CrAl4 (space group I4/m, tetragonal) by PET-OMat-S (machine-learned potential) -> lowest Γ-point phonon frequency excluding acoustic modes (imaginary reported as negative) 202.8 cm⁻¹
YPd (space group Pnma, orthorhombic) by PBEsol+SOC -> mean density of states in a window of roughly ±0.2 eV centred on EF 0.633 states/eV per atom
V4CrCo3 (space group P4/mmm, tetragonal) by r2SCAN -> mean density of states in a window of roughly ±0.2 eV centred on EF 0.633 states/eV per atom, spin polarization near the Fermi level 65.81 %, largest local spin magnetic moment μ_spin 1.472 μB
Zr6FeCu5 (space group Immm, orthorhombic) by PET-OMat-S (machine-learned potential) -> ΔEf -0.1 eV atom⁻¹
Li2MgY3S6 (space group C2/m, monoclinic) by HSE06 -> K0 64 GPa
Ag2CdSiSe2Te2 (space group Fmm2, orthorhombic), +1% biaxial strain parallel to (001) by HSE06 -> calculated band-gap energy 0.9 eV
GeSSe (space group P63mc) by rev-vdW-DF2 -> C44 12.19 GPa, Poisson's ratio (Hill) 0.272
Ta2W3Mo2 (space group R-3m, rhombohedral) by LDA -> cell volume per atom 16 Å3/atom
LiGe2P3 (space group Imm2, orthorhombic) by PET-OMAD-S (machine-learned potential) (remark: without LO-TO splitting) -> highest-frequency Γ mode without LO–TO splitting 454 cm⁻¹
Pt3AgZn2 (space group P4/mmm, tetragonal) by PET-OMAD-S (machine-learned potential) -> modulus of rigidity (Hill average) 57.12 GPa, E_Hill 155.0 GPa, C11 275.5 GPa, C12 113.5 GPa, C13 160.2 GPa, C33 210.8 GPa
MnAl6Sn2 (space group P-62m) by MACE-MPA-0 (machine-learned potential) (remark: without LO-TO splitting) -> highest-frequency Γ mode without LO–TO splitting 290 cm⁻¹
SrMg5Ge2O (space group Cm), on the lattice of SrMg5Sn2O by LDA -> mean density of states in a window of roughly ±0.2 eV centred on EF 0.332 states/eV per atom
MnTe (manganese monotelluride) (space group P6_3/mmc, hexagonal), (0001) in-plane biaxial strain of +2%, no out-of-plane cell relaxation by PBEsol -> net magnetic moment μ 0.0 μ_B/atom
Zr3B2 (space group P4/mbm, tetragonal) by r2SCAN -> mean density of states in a window of roughly ±0.2 eV centred on EF 1.002 states/eV per atom
Zr3Ti3Sn2Si (space group P-62m, hexagonal) by PET-OMat-S (machine-learned potential) -> cell volume per atom 20 Å3/atom
Au3Al (space group I4/mmm, tetragonal), cell parameters taken from Pd3Al by r2SCAN -> calculated band-gap energy 0.0 eV
YLiO2 (space group P6_3/mmc, hexagonal) by MACE-MPA-0 (machine-learned potential) -> modulus of rigidity (Hill average) 23.01 GPa, E_Hill 63.73 GPa, C11 168.0 GPa, C12 50.94 GPa, C13 44.82 GPa, C33 218.2 GPa
CrRu4 (space group I4/m, tetragonal) by EV93 -> mean density of states in a window of roughly ±0.2 eV centred on EF 1.236 states/eV per atom
Hf2ZrMoO8 (space group P-42m, tetragonal) by PBE0 -> net magnetic moment μ 0.2 μ_B/atom
C6H18SSi2 (space group C2/c, monoclinic), P = 8 GPa by HSE06+D3 -> calculated minimum direct band gap 5.978 eV
ZrNi7 (space group P-6m2, hexagonal) by PBEsol -> vt (polycrystal) 2.749 km s⁻¹, Debye temperature ΘD from the average sound velocity 407.3 K
Mo4GaTe4Se4 (space group F-43m, cubic), +1.5% biaxial strain parallel to (001) by HSE06 -> largest local spin magnetic moment μ_spin 0.246 μB
PbSnTe2 (space group P4/mmm, tetragonal), -2.25% biaxial strain parallel to (001) by PBEsol -> E_strained − E_unstrained 15.05 meV per atom, average in-plane stress (σxx + σyy)/2 (tensile > 0) -3.540 GPa
LaPdSi2 (space group Cmcm, orthorhombic), +2.25% biaxial strain parallel to (001) by r2SCAN+SOC -> mean density of states in a window of roughly ±0.2 eV centred on EF 0.396 states/eV per atom
C13H11Br2N2Sb (space group Cm) by r2SCAN (remark: without LO-TO splitting) -> highest-frequency Γ mode without LO–TO splitting 3203 cm⁻¹
Cs3RbNa2BiAs (space group P3m1, trigonal) by PBEsol -> cell volume per atom 41 Å3/atom
TaCu3 (space group Pmmn, orthorhombic) by EAM (force field) (remark: doubtful: it relaxed to a cell whose proportions differ from the given one's by over 8%) -> K0 158 GPa
Sc2Se2Te (space group R3m, rhombohedral) by optPBE-vdW -> lowest Γ-point phonon frequency excluding acoustic modes (imaginary reported as negative) 55.60 cm⁻¹
ZrPd3Ge2Si2 (space group Pm, monoclinic) by LDA (remark: doubtful: it includes the strain energy of another functional's geometry) -> ΔEf -0.5 eV atom⁻¹
LiIr2CuO6 (space group R3, rhombohedral) by MACE-MPA-0 (machine-learned potential) -> cell volume per atom 10 Å3/atom
Hf5Al3 (space group I4/mcm, tetragonal) by PBEsol -> ΔEf -0.3 eV atom⁻¹
ordered CuInTe1.5S0.5 (space group C2, monoclinic), +1.6% strain applied along the [001] axis by HSE06 -> cell volume per atom 28 Å3/atom